- silver zinc gallium sulfide AgZn2GaS4 (space group I-4): r2SCAN binding energy of a hydrogen-like donor 35.6 meV, orbital radius of a hydrogen-like donor 22.7 Å, static permittivity that screens a point charge 8.9
- alpha-gallium(III) phosphate, (01-12) slab: DD-RSH-CAM, as a correction to r²SCAN electron affinity by DD-RSH-CAM 1.68 eV, ionisation energy by DD-RSH-CAM at the most stable face 11.26 eV
- Th31Zr (space group Pm-3m): PBEsol net moment 0.00 μB/atom
- gallium monosulfide (space group R-3m): rev-vdW-DF2 energy of formation -0.68 eV/atom; vs measured: GaS (P63/mmc): formation enthalpy = -50 kcal/mol (298 K)